Simulation summary

Q: What does r2SCAN give for Mg14ZrMn (Amm2)?
A: The number of electrons outside the atoms per formula unit is 0.12.

Task: estimate the r2SCAN result for Au1 Co2 Nb2 (No. 127).
Answer: wavelength at the reflectance minimum 660 nm and reflectivity at the dip 53 %

Q: What does r²SCAN + spin-orbit coupling give for C10H8O8Zn (C2/c)?
A: The band gap E$_{g}$ including spin-orbit coupling (r2SCAN) is 2.25 eV.

Q: What does r2SCAN give for F7 K1 Lu2 (No. 65)?
A: The mean atomic volume is 16 Å³ per atom.

Task: estimate the r2SCAN result for Ce2 N2 Se1 (No. 194).
Answer: in-plane (ab) electron effective mass 5.2 mₑ and electron effective mass along c 3.6 mₑ

Task: estimate the r²SCAN shifted to the HSE06 gap result for Ca7 Cr1 N6 (No. 60).
Answer: calculated energy difference ΔE (absorption onset minus band gap) 0.15 eV, photon energy hν at the 10 per micron onset of direct absorption 1.99 eV, coefficient of direct absorption for 589 nm light 13 per μm and photovoltaic efficiency limit of a 0.5 μm film from direct optical transitions 23.0 %

Task: estimate the r2SCAN result for Ba2 Ca1 O6 Rh1 (No. 225).
Answer: B$_{0}$ 119 GPa

Task: estimate the r2SCAN result for HoMg2 (P63/mmc) (remark: metallic, and in good metals electrons carry most of the heat).
Answer: B/G 1.74, longitudinal wave speed c$_{L}$ 4.17 km/s, transverse speed of sound 2.38 km/s, average sound velocity 2.65 km/s, Debye temp. 268 K and minimum lattice thermal conductivity κ$_{min}$ 0.57 W/(m·K)

Task: estimate the r2SCAN result for Gd1 Re4 Si2 (No. 58).
Answer: B$_{0}$ 251 GPa

Task: estimate the r²SCAN+rVV10 result for Cl10 Co1 La6 (No. 2).
Answer: average electron effective mass 16.00 mₑ

Q: What does r²SCAN+rVV10 give for GdUTe6 (Amm2)?
A: The occupation n_5d per Gd atom is 2.0, the occupation n_4f per Gd atom is 7.1, the centroid of the occupied Gd 4f PDOS (E$_{F}$ = 0) is -5.67 eV, the occupation n_6d per U atom is 2.4, the occupation n_5f per U atom is 3.1 and the centroid of the occupied U 5f PDOS (E$_{F}$ = 0) is -0.41 eV.

Task: estimate the r2SCAN result for Ag2 In1 Y1 (No. 194).
Answer: average atomic basin volume of yttrium from Bader analysis 16.6 Å^3, average atomic basin volume of silver from Bader analysis 23.3 Å^3 and average atomic basin volume of indium from Bader analysis 24.4 Å^3

Q: What does HSE06 give for O18 Pa5 Sr5 (No. 2)?
A: The calculated smallest direct band-gap energy E$_{g}$,dir is 0.46 eV.

Q: What does r2SCAN give for HfTiCSb (P-6m2)?
A: The unsigned quadrupole coupling constant (QCC) of Ti is 6.09 MHz, the Ti NQR frequency ν$_{NQR}$ (highest line) is 1.31 MHz, the C-site V$_{zz}$ is 0.15 ×10²¹ V/m² and the EFG asymmetry parameter η at the C site is 0.00.

Task: estimate the r2SCAN result for Ga3 Ge2 Pt1 Sc2 Y1 (No. 38).
Answer: lightness in the CIE L*a*b* color space 77, CIELAB red-green coordinate a* -1, b* value -2 and C* (CIELAB color) 2

Task: estimate the r²SCAN+rVV10 result for IrIn6Sb2 (P-62m).
Answer: second-order elastic constant C$_{11}$ 78.5 GPa, second-order elastic constant C$_{12}$ 76.7 GPa, second-order elastic constant C$_{13}$ 47.1 GPa, second-order elastic constant C$_{33}$ 94.2 GPa and second-order elastic constant C$_{44}$ 21.8 GPa

Q: What does r2SCAN give for Al3 Ni2 Pd1 (No. 123)?
A: The shear elastic modulus is 74.3 GPa, the Young's modulus is 195 GPa, the Poisson's ratio is 0.31, the ρ is 6.71 g/cm³, the bulk modulus is 175 GPa and the universal elastic anisotropy index is 1.6.

Q: What does r²SCAN+rVV10 give for C$_{10}$H$_{11}$ClO$_{2}$ (No. 2)?
A: The Cl-site V$_{zz}$ is 34.7 ×10²¹ V/m², the EFG asymmetry parameter η at the Cl site is 0.03, the unsigned quadrupole coupling constant (QCC) of Cl is 68.5 MHz and the Cl NQR frequency ν$_{NQR}$ (highest line) is 34.3 MHz.

Task: estimate the r²SCAN+rVV10 result for antimony-121 Mössbauer spectra of Al2 Bi1 Sb1 (No. 122).
Answer: Sb isomer shift relative to InSb 1.33 mm/s, eQV_zz(Sb) -0.13 mm/s, Sb-site V$_{zz}$ 0.30 ×10²¹ V/m² and EFG asymmetry parameter η at the Sb site 0.00

Task: estimate the r2SCAN result for Au4 Ba2 Ga3 Mg1 (No. 115).
Answer: imaginary dielectric function ε$_{2}$ (interband only) at 0.5 eV 58, imaginary dielectric function ε$_{2}$ (interband only) at 0.75 eV 33, imaginary dielectric function ε$_{2}$ (interband only) at 1 eV 34, imaginary dielectric function ε$_{2}$ (interband only) at 1.25 eV 27, imaginary dielectric function ε$_{2}$ (interband only) at 1.5 eV 23 and imaginary dielectric function ε$_{2}$ (interband only) at 2 eV 19

Task: estimate the r2SCAN result for In2 Nb1 Zr1 (No. 123).
Answer: ħω_p 4.63 eV, rms electron group velocity at E$_{F}$ 6.29 ×10⁵ m/s, electrical resistivity times electron MFP 15.3 ×10⁻¹⁶ Ω m², smallest intraband plasma frequency 4.27 eV, largest principal plasma frequency 4.80 eV and resistivity scaling figure of merit ρλ for the best axis 15.0 ×10⁻¹⁶ Ω m²

Task: estimate the r2SCAN result for Au1 C2 N7 Sr6 (No. 18).
Answer: B$_{0}$ 63 GPa

Task: estimate the r2SCAN result for Al3 B6 Co20 (No. 225).
Answer: average Bader charge of Co -0.16 e, average Bader charge of Al 2.03 e and average Bader charge of B -0.49 e

Task: estimate the r2SCAN result for As2 Fe1 Nb2 Ru1 (No. 6).
Answer: nearest-neighbour Nb–Fe distance 2.42 Å, nearest-neighbour Fe–As distance 2.43 Å and nearest-neighbour Nb–Ru distance 2.53 Å

Q: What does r²SCAN shifted to the HSE06 gap give for Cu1 O1 S1 Sb1 (No. 129)?
A: The calculated energy difference ΔE (absorption onset minus band gap) is 0.48 eV, the photon energy hν at the 10 per micron onset of direct absorption is 2.11 eV, the coefficient of direct absorption for 589 nm light is 9.7 per μm and the photovoltaic efficiency limit of a 0.5 μm film from direct optical transitions is 18.7 %.

Q: What does r2SCAN give for Cu8 Pd1 (No. 139)?
A: The ħω_p is 6.97 eV, the rms electron group velocity at E$_{F}$ is 9.14 ×10⁵ m/s, the electrical resistivity times electron MFP is 9.67 ×10⁻¹⁶ Ω m², the smallest intraband plasma frequency is 6.39 eV, the largest principal plasma frequency is 7.24 eV and the resistivity scaling figure of merit ρλ for the best axis is 9.05 ×10⁻¹⁶ Ω m².

Task: estimate the r2SCAN result for Ru2 U1 Zn1 (No. 123).
Answer: local magnetic moment on U 0.53 Bohr magnetons and local magnetic moment on Ru -0.16 Bohr magnetons

Task: estimate the r²SCAN+rVV10 shifted to the HSE06 gap result for C$_{30}$H$_{28}$Cl$_{2}$N$_{4}$O$_{2}$Pt (No. 2).
Answer: photon energy hν at the 1 per micron onset of direct absorption 3.62 eV, calculated energy difference ΔE (absorption onset minus band gap) 0.04 eV, photon energy hν at the 10 per micron onset of direct absorption 3.75 eV, coefficient of direct absorption for 589 nm light 0.00 per μm and photovoltaic efficiency limit of a 0.5 μm film from direct optical transitions 0.7 %

Q: What does HSE06 give for Au1 Cs5 P2 (No. 194)?
A: The calculated smallest direct band-gap energy E$_{g}$,dir is 1.22 eV, the calculated band gap including spin-orbit coupling is 0.81 eV and the calculated minimum direct band gap with spin-orbit coupling is 1.14 eV.

Q: What does HSE06 give for Ge1 Ru3 V2 (No. 65)?
A: The calculated bandgap is 0.0 eV.

Task: estimate the r2SCAN result for La4ZnAl3 (P4/mmm).
Answer: ħω_p 3.09 eV, rms electron group velocity at E$_{F}$ 3.68 ×10⁵ m/s, electrical resistivity times electron MFP 23.0 ×10⁻¹⁶ Ω m², smallest intraband plasma frequency 3.03 eV, largest principal plasma frequency 3.20 eV and resistivity scaling figure of merit ρλ for the best axis 22.6 ×10⁻¹⁶ Ω m²

Task: estimate the r2SCAN result for Ca8 Cu1 In2 (No. 12).
Answer: nearest-neighbour Ca–Cu distance 3.07 Å and nearest-neighbour Ca–In distance 3.21 Å